Calculated properties

SnSi2Ge3 (Imm2) (-2% uniaxial strain along [010]) was studied in LDA, where its E(ε) − E(0) equals 3.901 meV atom⁻¹ and its longitudinal stress in uniaxial tension (+) or compression (−) equals -2.685 GPa.
Within MACE-MPA-0 (machine-learned potential), Ba2AlTaO6 (P4/mmm) (+2% biaxial strain in the (001) plane, other dimensions held) is found to have an E(ε) − E(0) of 11.90 meV atom⁻¹ and an avg. in-plane stress (+ = tension) of 6.751 GPa.
Within LDA, Ge3Si (#115) (+1.5% axial strain in the [100] direction) is found to have an E(ε) − E(0) of 2.135 meV atom⁻¹ and a longitudinal stress in uniaxial tension (+) or compression (−) of 2.130 GPa.
Within r2SCAN, K2SbNbO6 (#6) (shear strain of +3% between the [100] and [010] directions) is found to have an E(ε) − E(0) of 4.033 meV atom⁻¹ and a shear stress of 3.195 GPa.
GaAl4As5 (#160) (+2.4% strain along the [0001] axis, no transverse cell relaxation) was studied in LDA, where its E(ε) − E(0) equals 5.823 meV atom⁻¹ and its longitudinal stress in uniaxial tension (+) or compression (−) equals 3.418 GPa.
zirconium nitride (ZrN) (#194) (-0.5% axial strain in the [0001] direction) was studied in SevenNet-l3i5 (machine-learned potential), where its E(ε) − E(0) equals 0.373 meV atom⁻¹ and its longitudinal stress in uniaxial tension (+) or compression (−) equals -1.951 GPa.
wurtzite aluminum antimonide (#186) (-1.5% (10-10) biaxial strain) was studied in LDA, where its E(ε) − E(0) equals 4.797 meV atom⁻¹ and its avg. in-plane stress (+ = tension) equals -1.828 GPa.
Within PBE+D3(BJ), MoSeTe (#187) (+2.25% axial strain in the [1-100] direction) is found to have an E(ε) − E(0) of 4.743 meV atom⁻¹ and a longitudinal stress in uniaxial tension (+) or compression (−) of 3.189 GPa.
Pd3IrPt2Ge3 (#6) (+3% (010) biaxial strain) was studied in PET-OMat-S (machine-learned potential), where its E(ε) − E(0) equals 11.06 meV atom⁻¹ and its avg. in-plane stress (+ = tension) equals 3.147 GPa.
Within MACE-MPA-0 (machine-learned potential), C54-titanium disilicide (+1.2% (001) biaxial strain) is found to have an E(ε) − E(0) of 3.324 meV atom⁻¹ and an avg. in-plane stress (+ = tension) of 3.154 GPa.
La3Al3N2O6 (#8) (-3% axial strain in the [010] direction) was studied in MACE-MPA-0 (machine-learned potential), where its E(ε) − E(0) equals 6.998 meV atom⁻¹ and its longitudinal stress in uniaxial tension (+) or compression (−) equals -5.025 GPa.
Within PBE, ScInAl2N4 (P2/m) (+1% biaxial strain in the (001) plane) is found to have an E(ε) − E(0) of 3.042 meV atom⁻¹ and an avg. in-plane stress (+ = tension) of 4.830 GPa.
Within PBE, In2Ga3AlN6 (#6) (-0.75% (001) biaxial strain) is found to have an E(ε) − E(0) of 1.672 meV atom⁻¹ and an avg. in-plane stress (+ = tension) of -2.618 GPa.
Within PET-OMat-S (machine-learned potential), Ti2Pt2SiGe (#115) (-1.6% (001) biaxial strain) is found to have an E(ε) − E(0) of 5.394 meV atom⁻¹ and an avg. in-plane stress (+ = tension) of -3.121 GPa.
Within GFN1-xTB (tight binding), Ti4C3 (R-3m) (+3% biaxial strain in the (10-10) plane, other dimensions held) (remark: doubtful: it relaxed to a cell whose proportions differ from the given one's by over 8%) is found to have an E(ε) − E(0) of 26.17 meV atom⁻¹ and an avg. in-plane stress (+ = tension) of 9.489 GPa.
Within MACE-MPA-0 (machine-learned potential), InGa4AlP6 (R3) (-1% biaxial strain in the (0001) plane) is found to have an E(ε) − E(0) of 2.329 meV atom⁻¹ and an avg. in-plane stress (+ = tension) of -1.731 GPa.
Ni4AgCuSn2 (#6) (shear strain of +4.5% between the [001] and [010] directions) was studied in PET-OMat-S (machine-learned potential), where its E(ε) − E(0) equals 3.397 meV atom⁻¹ and its shear stress equals 1.699 GPa.
Within PBE, zinc-blende GaN (F-43m) (+1.6% uniaxial strain along [001]) is found to have an E(ε) − E(0) of 1.543 meV atom⁻¹ and a longitudinal stress in uniaxial tension (+) or compression (−) of 2.735 GPa.
Within SevenNet-0 (machine-learned potential), InAlPSb (#160) ((0001) biaxial strain, ε∥ = +4.5%, ε⊥ = 0) is found to have an E(ε) − E(0) of 33.30 meV atom⁻¹ and an avg. in-plane stress (+ = tension) of 3.890 GPa.
CSi9 (#82) (shear strain of +4.5% between the [100] and [001] directions) was studied in GFN1-xTB (tight binding), where its E(ε) − E(0) equals 8.520 meV atom⁻¹ and its shear stress equals 3.147 GPa.
Within PET-OMat-S (machine-learned potential), GeSb2Te4 (R-3m) (+2.4% biaxial strain in the (0001) plane) is found to have an E(ε) − E(0) of 4.000 meV atom⁻¹ and an avg. in-plane stress (+ = tension) of 0.918 GPa.
MgHgZnTe3 (#44) (+1% axial strain in the [010] direction) was studied in PET-OMAD-S (machine-learned potential), where its E(ε) − E(0) equals 0.389 meV atom⁻¹ and its longitudinal stress in uniaxial tension (+) or compression (−) equals 0.410 GPa.
MgZnO2 (#156) (+1% (0001) biaxial strain) was studied in PBE, where its E(ε) − E(0) equals 1.565 meV atom⁻¹ and its avg. in-plane stress (+ = tension) equals 1.935 GPa.
GaAl3O6 (#146) (-2% axial strain in the [11-20] direction) was studied in PBEsol, where its E(ε) − E(0) equals 4.228 meV atom⁻¹ and its longitudinal stress in uniaxial tension (+) or compression (−) equals -7.358 GPa.